DFT (PBEsol) predicts that Ba-doped SrTiO3 perovskite (4 Ba replacing Sr per 8 f.u.) (one quasi-random cell, (001) film at 0% biaxial strain, space group Cc, pseudocubic axes a ≤ b) (remark: not checked against measurements; for one orientation of the dopants; the cell is polar, so this may be a frozen ferroelectric's response; omits the quantum motion that keeps real SrTiO3 non-polar; includes local shifts around the defects) has an ionic polarization calculated from formal charges of 18.9 μC cm⁻².

HSE06-D3(BJ)//r²SCAN+rVV10 gives the reaction EtSH → SEt* + H* (by S-H scission; EtSH = ethanethiol) on amorphous HfO2 with 6.7 OH per nm² (1.19 nm² cell) (remark: r2SCAN+rVV10 missed its lab check on barriers; one patch of a glass that a learned potential made; other bonds change too) an activation barrier from the adsorbed state of 0.42 eV and an E_TS − E(separated reactants) of -0.64 eV.

LAK ΔSCF on r²SCAN geometries predicts that a Zn atom (neighbours O at 1.88, 1.99 and 2.03 Å; H at 1.63 Å; nearest metal Zn at 2.65 Å; 1.63 Å from the defect) at an O vacancy holding one H (charge +1; as H on metal; the missing O was bonded to 4 Zn; nearest metals Zn at 1.7 Å, Zn at 2.1 Å, Zn at 2.7 Å, Zn at 2.7 Å and Ga at 3.2 Å) in gallium zinc oxide (amorphous, 1 Ga per 5 Zn) (remark: not checked against measurements; a learned potential made the glass; without the cell's charged background, about 0.2 eV higher per unit of positive charge) has a Zn 2p XPS binding energy shift vs. the mean over Zn atoms in the defect-free film of 0.10 eV.

rev-vdW-DF2 gives the reaction Ni(Me-amd)2(g) + 2 Al(CH3)3(g) → Ni(s) + 2 Al(Me-amd)(CH3)2(g) + 1/3 C2H2(g) + 4/3 CH4(g) (Me-amd: N,N'-dimethylacetamidinate) (remark: this method missed its lab check, putting depositions too far uphill) an electronic contribution to the reaction energy of -3.78 eV, a free energy change of the reaction at 200 °C, 1 bar of each gas of -3.95 eV, a free energy change of the reaction at 300 °C, 1 bar of each gas of -4.00 eV and a free energy change of the reaction at 400 °C, 1 bar of each gas of -4.04 eV.

PW6B95-D3(BJ)//ωB97X-D3(BJ) gives the gas-phase reaction Hf(CH3O)3Cp + HOSiH2OSiH2OH → Hf(OSiH2OSiH2OH)(CH3O)3 + CpH (path: direct proton transfer from the second OH; second reactant: a molecular model of a pair of neighbouring silanols; surface modeled: silica) (remark: not checked against measurements) a relative enthalpy ΔH of the singlet TS in step 2 of 2 at 298 K (separated reactants as zero) of -10.9 kJ/mol.

DFT (r2SCAN) predicts that a Zn atom (bonded to 5 O; 3.81 Å from the defect) at interstitial H (charge -1; as a hydroxyl; nearest metals In at 2.3 Å, In at 2.5 Å, Zn at 2.5 Å, In at 2.6 Å and In at 2.8 Å) in amorphous In-Ga-Zn oxide (In:Ga:Zn = 4:2:3) (remark: such values missed their lab check; a learned potential made the glass; metals trap two of the electrons, and in HSE06 such forms are almost never as stable as charge +1) has a nuclear quadrupole coupling constant C_Q of ⁶⁷Zn of -15.7 MHz and an EFG tensor asymmetry of 0.11.

r²SCAN+rVV10//rev-vdW-DF2 gives the reaction MoCl5(g) + 5/2 chd(g) → Mo(s) + 5/2 C6H6(g) + 5 HCl(g) (chd: 1,3-cyclohexadiene) (remark: this method missed its lab check, putting depositions too far uphill) an electronic contribution to the reaction energy of 0.45 eV, a free energy change of the reaction at 200 °C, 1 bar of each gas of -2.39 eV, a free energy change of the reaction at 300 °C, 1 bar of each gas of -2.89 eV and a free energy change of the reaction at 400 °C, 1 bar of each gas of -3.38 eV.

r²SCAN with HSE06 band edges gives a silicon-for-oxygen substitution in HfZrO4 (P-1, #2) (an ordered alloy, on the 2i site with 1 Hf + 2 Zr + 1 O neighbours at a mean 2.20 Å) (remark: a further charge may be stable) a maximum stable charge state of 6 e and a lowest value of q among the stable charge states of -2 e.

B3LYP-D4/C-PCM predicts that the second transition state in the aqueous cleavage of the Si-N bond of Si(NH2)2-NH in the ring Si(NH2)2NH(SiH2NH) (a cluster model of silicon nitride) by HF with H3O⁺ (3 further explicit waters, etchant at 1 mol/L, its parts already together, associative path; at this point: H transfer) has a Si–N distance to the leaving group of 1.822 Å and a magnitude of the imaginary vibrational frequency of 346 cm^-1.

DFT (r2SCAN) predicts that Cu (fcc) sigma-9 (221)[1-10] symmetric tilt boundary containing Bi (substituting for Cu 2.7 Å from the boundary plane, one solute atom per 0.77 nm²) (remark: this method missed its lab check) has an energy change on moving the solute from a substitutional site in bulk Cu to the segregation site of -0.20 eV.

transition-state theory on CCSD(T)//PBE0-D3(BJ) gives the gas-phase reaction As(NEt2)3 → As(NHEt)(NEt2)2 + C2H4 (remark: not checked against measurements) a log10 of the HPL rate constant k∞ in s⁻¹ at 200 °C of -16.1, a log10 of the HPL rate constant k∞ in s⁻¹ at 300 °C of -10.9 and a log10 of the HPL rate constant k∞ in s⁻¹ at 400 °C of -7.3.

DFT (PBEsol) gives anti-site disordering in PdAl (P213, #198) (long-range order parameter 0.00, where 1 is ordered and 0 random) (remark: the lattice partly rebuilt itself on relaxing; a cell changed shape, which a film might not allow) a Fermi-level DOS per atom of 0.30 states/(eV atom) and an excess energy per atom over the defect-free crystal of 0.242 eV per atom.